Compound; Space group; Case; Functional; Sn-P bond length (4 nearest P atoms) [Å]; Longitudinal force constant Φ_L(Sn–P) for the 4 P atoms nearest to Sn [eV/Å²]
zinc blende AlP; #216; Sn at the Al position (Sn_{Al}), q = +1; HSE; 2.49; 7.7